Compound; System; Method; Remark; log10 of the zero-point-energy-corrected forward reaction frequency in Hz (s⁻¹) at 125 °C; log10 of the zero-point-energy-corrected forward reaction frequency in Hz (s⁻¹) at 400 °C; log10 k_−1 (k_−1 in s⁻¹, reverse step, ZPE-corrected) at 125 °C; log10 k_−1 (k_−1 in s⁻¹, reverse step, ZPE-corrected) at 400 °C
O vacancy near the nitrided SiO₂/4H-SiC interface (polar faces); 2.1 Å into the amorphous SiO2 from interface 1, the Si face, (0001), of 4H-SiC against nitrided SiO2, total charge 0, reaction: Si-Si + HF → Si-F + H-Si; r2SCAN+rVV10 + transition-state theory with a kT/h prefactor; "one path at one site in one model; an end point may not be fully relaxed; not checked against measurements"; 4.6; 8.2; -27.2; -10.6
SiO₂ on Si₀.₅Ge₀.₅(001) with the in-plane lattice parameter of the Si₀.₅Ge₀.₅ fixed to that of Si; Si dangling bond (backed by two Si and one Ge, a model of the Pb1 centre) near the interface, 1.0 Å into the Si0.5Ge0.5 from interface 1, total charge 0, reaction: Si• + HCl → Si-Cl + H; LC-ωPBE + transition-state theory with a kT/h prefactor; "one path at one site in one model; a route with other bond changes is lower; not checked against measurements"; -8.1; 0.7; 4.7; 8.3
regular Al-O bond in the near-interface region of Al₂O₃ on the As-terminated (001) surface of In₀.₅Ga₀.₅As; 1.7 Å into the amorphous Al2O3 from interface 1, the upper As-terminated (001) face of In0.5Ga0.5As against Al2O3, total charge 0, reaction: Al-O + H2 → Al-H + H-O; HSE06 + transition-state theory with a kT/h prefactor; "one path at one site in one model; may include a change elsewhere in the stack; not checked against measurements"; 1.5; 6.4; -6.0; 2.0
Si3≡Si• dangling bond near the HfSiO₄/Si(001) interface; 0.6 Å into the Si from interface 1, the upper (001) face of Si against HfSiO4, total charge 0, reaction: Si-H + HCl → Si-Cl + H2; HISS + transition-state theory with a kT/h prefactor; "one path at one site in one model; not checked against measurements"; 7.0; 9.6; -3.1; 3.6